DFT results

Within r2SCAN+rVV10, amorphous Ta-Ba-O (cation ratio Ta:Ba = 88:12) (remark: a learned potential made the glass) is found to have a ρ of 7.391 g/cc, a Young's modulus of 80.712 GPa, an average cation CN of 5.972, an average bond length of 2.102 Å and a formation energy of -3.072 eV/atom.
Within r2SCAN+rVV10, amorphous In60Al40 oxide (remark: a learned potential made the glass) is found to have a ρ of 5.53 g/cc.
amorphous Al45Si25Ge19La11 oxide was studied in r2SCAN+rVV10 (remark: a learned potential made the glass), where its ρ equals 3.606 g/cc, its Young's modulus equals 92.810 GPa, its average cation CN equals 4.716, its average bond length equals 1.899 Å and its formation energy equals -2.901 eV/atom.
amorphous Ge/Te-doped HfO₂ (5 cation % Ge and 5 cation % Te) was studied in r2SCAN+rVV10 (remark: a learned potential made the glass), where its ρ equals 9.04 g/cc.
Within a learned potential, amorphous Si₁₃.₈Al₁₁.₉La₉.₆Ta₃.₁O₅₀.₆N₁₁.₁ is found to have a ρ of 4.318 g/cc, an atomic density (N) of 73.168 atoms/nm³ and an average cation coordination of 4.979.
amorphous zinc germanium indium tin oxide (Zn₀.₅Ge₀.₂₆In₀.₁₃Sn₀.₁₁O₁.₄₃₅) was studied in r2SCAN+rVV10 (remark: a learned potential made the glass), where its ρ equals 5.62 g/cc.
amorphous Sn39Al31Ga30 oxide was studied in r2SCAN+rVV10 (remark: a learned potential made the glass), where its ρ equals 5.35 g/cc.
amorphous aluminum silicon phosphorus oxide (Al₀.₄₈Si₀.₃₆P₀.₁₆O₁.₈₄) was studied in r2SCAN+rVV10 (remark: a learned potential made the glass), where its ρ equals 2.526 g/cc, its Young's modulus equals 79.404 GPa, its average cation CN equals 4.111, its average bond length equals 1.681 Å and its formation energy equals -2.952 eV/atom.
Within r2SCAN+rVV10, amorphous Si₂₉.₆Sr₅.₃Ba₂.₆O₅₃.₁N₉.₄ (remark: a learned potential made the glass) is found to have a ρ of 3.048 g/cc, a Young's modulus of 82.229 GPa, an average cation CN of 4.617, an average bond length of 1.981 Å and a formation energy of -2.747 eV/atom.
amorphous tantalum aluminum hafnium oxide (Ta₀.₄Al₀.₃₁Hf₀.₂₉O₂.₀₄₅) was studied in r2SCAN+rVV10 (remark: a learned potential made the glass), where its ρ equals 7.15 g/cc.
amorphous ITO (Sn:In = 51:49) was studied in r2SCAN+rVV10 (remark: a learned potential made the glass), where its ρ equals 6.70 g/cc.
Within DFT-r2SCAN, amorphous Ni61Si39 (remark: a learned potential made the glass) is found to have a ρ of 6.90 g/cc.
Within r2SCAN+rVV10, non-crystalline 49.5In₂O₃·33.9Ga₂O₃·16.5HfO₂ (remark: a learned potential made the glass) is found to have a ρ of 6.61 g/cc.
amorphous Hf₂₄.₆La₉.₃Zr₁.₈O₅₉.₉N₄.₅ was studied in r2SCAN+rVV10 (remark: a learned potential made the glass), where its ρ equals 8.232 g/cc, its Young's modulus equals 121.032 GPa, its average cation CN equals 6.352, its average bond length equals 2.226 Å and its formation energy equals -3.585 eV/atom.
amorphous Sb50Ge19Se31 was studied in r2SCAN+rVV10 (remark: a learned potential made the glass), where its ρ equals 5.562 g/cc, its Young's modulus equals 31.943 GPa, its mean coordination number (MCN) equals 2.977, its average bond length equals 2.696 Å and its formation energy equals -0.013 eV/atom.
amorphous hafnium aluminum oxide (Hf₀.₆₉Al₀.₃₁O₁.₈₄₅) was studied in r2SCAN+rVV10 (remark: a learned potential made the glass), where its ρ equals 8.019 g/cc, its Young's modulus equals 155.204 GPa, its average cation CN equals 5.904, its average bond length equals 2.039 Å and its formation energy equals -3.591 eV/atom.
amorphous tin silicon magnesium oxide (Sn₀.₆₇Si₀.₂Mg₀.₁₃O₁.₈₇) was studied in r2SCAN+rVV10 (remark: a learned potential made the glass), where its ρ equals 5.342 g/cc, its Young's modulus equals 113.064 GPa, its average cation CN equals 5.340, its average bond length equals 1.992 Å and its formation energy equals -2.080 eV/atom.
Within r2SCAN+rVV10, amorphous zirconium lanthanum titanium oxide (Zr₀.₅₄La₀.₂₇Ti₀.₁₉O₁.₈₆₅) (remark: a learned potential made the glass) is found to have a ρ of 5.42 g/cc.
Within r2SCAN+rVV10, amorphous Hf51Ti35Zr14 oxide (remark: a learned potential made the glass) is found to have a ρ of 7.08 g/cc.
Within r2SCAN+rVV10, amorphous tantalum lead oxide (Ta₀.₅₆Pb₀.₄₄O₁.₈₄) (remark: a learned potential made the glass) is found to have a ρ of 8.041 g/cc, a Young's modulus of 53.430 GPa, an average cation CN of 5.589, an average bond length of 2.209 Å and a formation energy of -2.530 eV/atom.
Within r2SCAN+rVV10, amorphous Sn65Zn25Ga10 oxide (remark: a learned potential made the glass) is found to have a ρ of 6.32 g/cc.
Within r2SCAN+rVV10, amorphous Hf73La21Ti6 oxide (remark: a learned potential made the glass) is found to have a ρ of 8.36 g/cc.
amorphous Se-Te-As (27 at.% Te and 8 at.% As, balance Se) was studied in r2SCAN+rVV10 (remark: a learned potential made the glass), where its ρ equals 4.776 g/cc, its Young's modulus equals 14.861 GPa, its mean coordination number (MCN) equals 2.132, its average bond length equals 2.505 Å and its formation energy equals 0.071 eV/atom.
Within r2SCAN+rVV10, amorphous Se-Sb-As (33 at.% Sb and 17 at.% As, balance Se) (remark: a learned potential made the glass) is found to have a ρ of 5.175 g/cc, a Young's modulus of 20.955 GPa, a mean coordination number (MCN) of 2.617, an average bond length of 2.613 Å and a formation energy of -0.112 eV/atom.